Within DFT-PBEsol, La₄AgAu₃ [Pm] is found to have a cell volume per atom of 26.6 A^3/atom.
Within DFT-PBEsol, a neutral Pt vacancy (site 1 of 4) in Fe2Pt9Ag [P4/mmm] (48-atom cell) is found to have an electronic density of states near the Fermi level (within about 0.4 eV) of 0.917 states/eV per atom, a spin polarization near E_F of -20.05 %, a net spin magnetization integrated over the cell of 33.39 μB and a largest atomic spin magnetic moment of 3.244 μB.
A neutral Mo vacancy defect (VMo) (site 6 of 6) in TiNbMo₁₄ [Cmmm] (periodic cell with 32 atoms) was studied in optB88-vdW, where its electronic density of states near the Fermi level (within about 0.4 eV) equals 0.663 states/eV per atom.
Within DFT-PBEsol, the Nb₄CrSi₃(101) surface [I4/mcm] (6.6 Å thin film) (remark: doubtful) is found to have an E_vac − E_F of 4.06 eV.
Within HSE06+D3(BJ), a neutral Te vacancy defect (VTe) in ordered ZrS₁.₅Te₀.₅ [C2/m] (periodic cell with 36 atoms) is found to have a calculated width of the largest electronic gap close to E_F of 0.758 eV and a calculated HOMO-LUMO energy gap ΔE_HL of 0.000 eV.
Within DFT-HSE06, the rhombohedral dysprosium oxyfluoride(0001) surface (6.3 Å thin film) is found to have a largest atomic spin magnetic moment of 4.913 μB.
Sr2Rh4NiSb3 [P-4m2] was studied in DFT-r2SCAN, where its electronic density of states near the Fermi level (within about 0.4 eV) equals 0.709 states/eV per atom, its spin polarization near E_F equals -13.95 % and its largest atomic spin magnetic moment equals 0.797 μB.
Fe₅Co₃ [I4/mmm] was studied in PBEsol+SOC, where its net magnetization equals 2.29 μ_B/atom.